At the DFT (PBEsol) level, the neutral point defect Va_Hf (site 3 of 4) in a sheet of Hf6Ta2TeSSe14 (calculated in a cell of 24 atoms) shows an electronic density of states near the Fermi level (within about 0.4 eV) of 0.279 states/eV per atom.
According to DFT-LDA, the neutral point defect Va_Si (next to 4 Si, 6 Ti and 2 V) in Ti5V3Si8 (titanium vanadium silicide) [Cmmm] (calculated in a cell of 32 atoms) has an electronic density of states near the Fermi level (within about 0.4 eV) of 0.771 states/eV per atom.
According to DFT (r2SCAN), the neutral point defect Va_Ti in Hf2TiNb3N6 (hafnium titanium niobium nitride) [P3m1] (calculated in a cell of 48 atoms) has an electronic density of states near the Fermi level (within about 0.4 eV) of 0.304 states/eV per atom.
According to DFT (r2SCAN), VTiMo2N4 (vanadium titanium molybdenum nitride) [P-3m1] has an electronic density of states near the Fermi level (within about 0.4 eV) of 0.373 states/eV per atom.
At the r2SCAN+rVV10 level, a neutral Sn-on-Pt antisite in SnPtTe4 [P2/m] (24-atom cell) shows an electronic density of states near the Fermi level (within about 0.4 eV) of 0.392 states/eV per atom.
According to DFT (PBE), Fe2P-type Pd2Ge has an electronic density of states near the Fermi level (within about 0.4 eV) of 0.231 states/eV per atom.
According to optB88-vdW, a neutral Ti-on-Hf antisite in HfTi2N3 [I4/mmm] (30-atom cell) has an electronic density of states near the Fermi level (within about 0.4 eV) of 0.408 states/eV per atom.
According to AM05, the point defect Sb_Si (site 5 of 5) in Si4C [I-4m2] (doped with 12.5% antimony) has an electronic density of states near the Fermi level (within about 0.4 eV) of 0.214 states/eV per atom.
According to DFT (r2SCAN), the neutral point defect Va_Ta (next to 2 Mo, 4 Ta and 2 W) in Ta3WMo2 intermetallic [Amm2] (calculated in a cell of 36 atoms) has an electronic density of states near the Fermi level (within about 0.4 eV) of 0.717 states/eV per atom.
According to BLYP, IrCuAl4 intermetallic [I422] has an electronic density of states near the Fermi level (within about 0.4 eV) of 0.423 states/eV per atom.
According to PBE+D3(BJ), the point defect Br_S (next to 3 Nb) in NbWS4 (niobium tungsten sulfide) [P-6m2] (1/16 substitution) has an electronic density of states near the Fermi level (within about 0.4 eV) of 0.277 states/eV per atom.
At the DFT (PBEsol) level, Ni3Zn3Ge2 (nickel zinc germanide) [Pmm2] shows an electronic density of states near the Fermi level (within about 0.4 eV) of 0.421 states/eV per atom.
According to DFT-LDA, Ti5AlSiC3 [R3m] has an electronic density of states near the Fermi level (within about 0.4 eV) of 0.329 states/eV per atom.
According to DFT (PBE), the neutral point defect Ti_As in BaTi2As2O [P4/mmm] (calculated in a cell of 24 atoms) has an electronic density of states near the Fermi level (within about 0.4 eV) of 0.753 states/eV per atom.
According to DFT (r2SCAN), the point defect Ge_Al (12-fold site) in La3Al11 intermetallic [C2/m] (1/22 substitution) has an electronic density of states near the Fermi level (within about 0.4 eV) of 0.371 states/eV per atom.
At the DFT (PBEsol) level, Fe substituting for Si (site 6 of 7) in SnSi7C6Ge2 [Pm] (7.14% Fe) shows an electronic density of states near the Fermi level (within about 0.4 eV) of 0.168 states/eV per atom and a spin polarization near the Fermi level of -25.78 %.